Formula & Case & Method & Remark & Result \\
\hline
1L-Ga$_{2}$Se$_{3}$ (α-In$_{2}$Se$_{3}$ type) & at +4% biaxial strain, uniform polarization reversal at fixed lattice, starting with the fourfold metal below and sixfold above, s is the path length over all atoms & r2SCAN+rVV10 & not checked against measurements & energy relative to the start at s = 0.29 Å 3.6 meV per 5-atom cell; energy relative to the start at s = 0.58 Å 10.5 meV per 5-atom cell; energy relative to the start at s = 0.78 Å 12.5 meV per 5-atom cell; energy relative to the start at s = 1.12 Å 5.8 meV per 5-atom cell; energy relative to the start at s = 1.45 Å -11.5 meV per 5-atom cell; energy relative to the start at s = 1.79 Å -30.5 meV per 5-atom cell \\
1L-Ga$_{2}$S$_{3}$ (α-In$_{2}$Se$_{3}$ type) & at -2% biaxial strain, uniform polarization reversal at fixed lattice, starting with the fourfold metal below and sixfold above, s is the path length over all atoms & r2SCAN+rVV10 & not checked against measurements & energy relative to the start at s = 0.29 Å 8.2 meV per 5-atom cell; energy relative to the start at s = 0.57 Å 28.7 meV per 5-atom cell; energy relative to the start at s = 0.84 Å 59.1 meV per 5-atom cell; energy relative to the start at s = 1.12 Å 89.9 meV per 5-atom cell; energy relative to the start at s = 1.39 Å 112.6 meV per 5-atom cell; energy relative to the start at s = 1.64 Å 123.4 meV per 5-atom cell \\